Calculated properties

Within r²SCAN, Li2AlGaO4 in #7 is found to have a ΔE_mix vs. Pna21 LiGaO2 and Pna21 LiAlO2 of 2.581 meV per atom.